Calculated properties

We ran transition-state theory on rev-vdW-DF2//r2SCAN+rVV10 (no better than guessing on published processes) on the initial uptake of RuO4 after the inhibitor thiophene (100 Pa; a layer with a one-molecule gap in each cell wherever it stays) on bare Ru(0001) versus amorphous SiO2 with 4.1 OH per nm² (precursor at 10 Pa) (remark: this method missed its lab check on sticking probabilities; first steps on ideal surfaces, not a film's selectivity; one patch of a glass that a learned potential made; the limits are for a further step that takes 1 s or no time; the slab has a lower form; this approach missed its lab check on selectivity; uptake on Ru(0001) may be too high) and found that its lower limit of the common logarithm of the Ru(0001)-to-SiO2 uptake-rate ratio at 150 °C is 12.2, its lower limit of the common logarithm of the Ru(0001)-to-SiO2 uptake-rate ratio at 250 °C is 10.7, its lower limit of the common logarithm of the Ru(0001)-to-SiO2 uptake-rate ratio at 350 °C is 9.6, its upper limit of log10 of the uptake rate on Ru(0001) over that on SiO2 at 150 °C is 24.7, its upper limit of log10 of the uptake rate on Ru(0001) over that on SiO2 at 250 °C is 23.1 and its upper limit of log10 of the uptake rate on Ru(0001) over that on SiO2 at 350 °C is 21.9.